SrCaSeS (R3m) | r²SCAN+rVV10 and r²SCAN | highest thickness-shear piezoelectric coupling K² 0.1 % | maximum effective transverse piezoelectric stress constant of a clamped thin film 0.04 C/m² | largest energy harvesting figure of merit e$_{31}$,f²/ε 0.02 GPa
TlVO$_2$(SO$_4$)·3H$_2$O (P2$_1$) | DFT-r2SCAN | highest thickness-shear piezoelectric coupling K² 2.5 % | maximum effective transverse piezoelectric stress constant of a clamped thin film 0.21 C/m² | largest energy harvesting figure of merit e$_{31}$,f²/ε 0.54 GPa
GeSi$_2$Sn (I-42d) | DFT-r2SCAN | highest thickness-shear piezoelectric coupling K² 0.0 % | maximum effective transverse piezoelectric stress constant of a clamped thin film 0.04 C/m² | largest energy harvesting figure of merit e$_{31}$,f²/ε 0.01 GPa
AgAlSnTe4 (I-4) | r²SCAN+rVV10 and r²SCAN | highest thickness-shear piezoelectric coupling K² 1.3 % | maximum effective transverse piezoelectric stress constant of a clamped thin film 0.22 C/m² | largest energy harvesting figure of merit e$_{31}$,f²/ε 0.42 GPa
CuLuS$_2$ (P3m1) | DFT-r2SCAN | highest thickness-shear piezoelectric coupling K² 1.7 % | maximum effective transverse piezoelectric stress constant of a clamped thin film 0.36 C/m² | largest energy harvesting figure of merit e$_{31}$,f²/ε 0.95 GPa
Al$_{10}$O$_{19}$Si$_2$ (Pm) | DFT-r2SCAN | highest thickness-shear piezoelectric coupling K² 3.7 % | maximum effective transverse piezoelectric stress constant of a clamped thin film 0.47 C/m² | largest energy harvesting figure of merit e$_{31}$,f²/ε 3.7 GPa
CaH$_6$IrNa (F-43m) | DFT-r2SCAN | highest thickness-shear piezoelectric coupling K² 0.2 % | maximum effective transverse piezoelectric stress constant of a clamped thin film 0.07 C/m² | largest energy harvesting figure of merit e$_{31}$,f²/ε 0.06 GPa
HgK$_2$Se$_4$Sn (I-42m) | r²SCAN+rVV10 and r²SCAN | highest thickness-shear piezoelectric coupling K² 2.0 % | maximum effective transverse piezoelectric stress constant of a clamped thin film 0.19 C/m² | largest energy harvesting figure of merit e$_{31}$,f²/ε 0.39 GPa
PtGaTaO6 (P42nm) | DFT-r2SCAN | highest thickness-shear piezoelectric coupling K² 0.1 % | maximum effective transverse piezoelectric stress constant of a clamped thin film 0.18 C/m² | largest energy harvesting figure of merit e$_{31}$,f²/ε 0.22 GPa
Cu$_5$O$_{13}$Sc$_5$ (P1) | PBEsol+U | highest thickness-shear piezoelectric coupling K² 4.7 % | maximum effective transverse piezoelectric stress constant of a clamped thin film 2.20 C/m² | largest energy harvesting figure of merit e$_{31}$,f²/ε 11.7 GPa
GaMg$_2$N$_4$Sb (Pmn2$_1$) | DFT-r2SCAN | highest thickness-shear piezoelectric coupling K² 8.0 % | maximum effective transverse piezoelectric stress constant of a clamped thin film 1.05 C/m² | largest energy harvesting figure of merit e$_{31}$,f²/ε 11.9 GPa
In$_2$Mg$_3$Se$_6$ (R3) | r²SCAN+rVV10 and r²SCAN | highest thickness-shear piezoelectric coupling K² 4.2 % | maximum effective transverse piezoelectric stress constant of a clamped thin film 0.35 C/m² | largest energy harvesting figure of merit e$_{31}$,f²/ε 1.4 GPa
ZnBeS2 (Cm) | DFT-r2SCAN | highest thickness-shear piezoelectric coupling K² 0.1 % | maximum effective transverse piezoelectric stress constant of a clamped thin film 0.06 C/m² | largest energy harvesting figure of merit e$_{31}$,f²/ε 0.04 GPa
AlN$_3$SiSr (P2$_1$) | DFT-r2SCAN | highest thickness-shear piezoelectric coupling K² 3.9 % | maximum effective transverse piezoelectric stress constant of a clamped thin film 0.69 C/m² | largest energy harvesting figure of merit e$_{31}$,f²/ε 4.5 GPa
AsCoO$_6$Sr (P312) | r²SCAN+U and HSE06 | highest thickness-shear piezoelectric coupling K² 0.1 % | maximum effective transverse piezoelectric stress constant of a clamped thin film 0.14 C/m² | largest energy harvesting figure of merit e$_{31}$,f²/ε 0.13 GPa
Al4Sb3As (P-43m) | r²SCAN+rVV10 and r²SCAN | highest thickness-shear piezoelectric coupling K² 0.2 % | maximum effective transverse piezoelectric stress constant of a clamped thin film 0.09 C/m² | largest energy harvesting figure of merit e$_{31}$,f²/ε 0.1 GPa